DFT results

formula  symmetry  functional  Sommerfeld coefficient γ [mJ/(mol K²)]
TiNb10Cu  P4mm  PBEsol with the coupling to phonons  87.22
Ra2Pt  #164  PBEsol with the coupling to phonons  3.02
Zr2PI2  #164  PBEsol with the coupling to phonons  3.85
La3SnC  Pm-3m  PBEsol with the coupling to phonons  10.75
La7Lu  #225  PBEsol with the coupling to phonons  56.29
ZrWRe  #74  PBEsol with the coupling to phonons  6.54
Sc2TcSi  #225  PBEsol with the coupling to phonons  6.72
Zr3TiN4  #166  PBEsol with the coupling to phonons  11.08